Simulation summary

Crystal	Space group	Case	Theory	Result	experimental value
Cu2ZrTe2Se	C2/m, No. 12	temperature: 300, mass of: Te, mass: 32.0	Boltzmann equation in r2SCAN, with Te's mass set to 32	average lattice thermal conductivity at 300 K (BTE, r2SCAN) with the atomic mass of one element changed 3.13 W/m-K; maximum directional κL at 300 K from the r2SCAN phonon Boltzmann transport equation with one element's mass modified 4.99 W/m-K; lattice thermal conductivity along the least conductive direction at 300 K (BTE, r2SCAN, one element's atomic mass modified) 1.64 W/m-K; κ_lat anisotropy ratio (max/min) at 300 K from the r2SCAN phonon BTE with mass substitution on a single element 3.04; isotopically pure average lattice thermal conductivity at 300 K (r2SCAN, BTE, one element's mass changed) 3.16 W/m-K; mean relative phonon linewidth at 300 K (BTE, r2SCAN, one element's mass changed) 2.25 %	-
MgSb2O6	P42/mnm	-	phonons at Γ and the response to a field (r2SCAN)	ε_static as supplied to AMSET 10.0; effective PO phonon energy ħω_PO 77 meV	-
scandium magnesium oxide (Sc3MgO)	Pm-3m, No. 221	-	r2SCAN with the coupling to phonons	linear specific heat coefficient γel (r2SCAN, incl. any SOC correction) 7.31 mJ/(mol K²)	-
KAg4In8 intermetallic	I4/mmm, No. 139	-	DFT-r2SCAN	line resistivity at 8 nm linewidth and 300 K (square cross-section, r2SCAN with any spin-orbit coupling correction) 37.0 uOhm cm; r2SCAN Drude scattering time τ of electrons at 300 K, including any SOC correction 7.2 fs; resistivity due to phonon scattering at 77 K, calculated with Ziman's formula 5.76 uOhm cm; plasma frequency (r2SCAN, with any SOC correction) 5.18 eV; r2SCAN phonon-limited temperature coefficient of resistivity α at 300 K with any correction for spin-orbit coupling 0.340 % per K; resistivity anisotropy ρ_max/ρ_min (r2SCAN, with any spin-orbit correction) 1.22	-
Zn2Sn2Sb3As	C2, No. 5	gap: HSE06, wavelength: 365, period: 100, width: 30, height: 220	r2SCAN with the gap of HSE06, with independent particles	365 nm refractive index (RI) of the film 3.78; imaginary part of the film's refractive index at 365 nm 2.07	-
holmium scandium oxide (Ho3ScO6)	R-3, No. 148	-	r2SCAN+rVV10	compression modulus 168 GPa	-
yttrium aluminum chloride (YAl3Cl12)	P3112, No. 151	-	DFT-HSE06	calculated smallest direct gap 5.56 eV	-
SrFeSbO5	C2/c	-	HSE06, on the structure from r2SCAN, of the electrons alone, at long wavelengths	optical birefringence 0.108; refraction index 1.921	-
CaGeO3 perovskite	Pnma, No. 62	-	DFT-r2SCAN	ρ_calc 5.13 g/cc; ΔE vs. competing phases 60 meV/atom; E_coh 5.34 eV atom⁻¹	density = 5.17 g/cm³ (perovskite)
scandium platinum germanide (Sc2PtGe)	P21/m, No. 11	-	DFT-r2SCAN	magnetic moment per atom 0.00 μ_B/atom	-
Hg5Pb intermetallic	Pmmn, No. 59	-	r2SCAN+rVV10	shear elastic modulus 3 GPa; tensile modulus 10 GPa	-
ordered Mg0.75Hg0.25O(010) surface	Pmn21, No. 31	-	DFT-r2SCAN	surface energy per unit area 1.03 J/m2	-